Formula	Space group	lab value	Method	Result
La4O4Se3	C2/m	-	r2SCAN+rVV10	net magnetization 0.0 μB per atom
Zr5S9F2	Cm	-	r2SCAN+rVV10	mass density 3.78 g/cm^3; formation energy with respect to competing phases 50 meV per atom; E_coh per atom 5.81 eV per atom
GaCd3Sb3	P2_1/c	-	r2SCAN+rVV10	mass density 6.23 g/cm^3; formation energy with respect to competing phases 55 meV per atom; E_coh per atom 2.25 eV per atom
VF2	I4_1/amd	VF2 (P42/mnm): density = 3.96 g/cm³ (293 K)	r2SCAN	mass density 3.25 g/cm^3; formation energy with respect to competing phases 118 meV per atom; E_coh per atom 5.07 eV per atom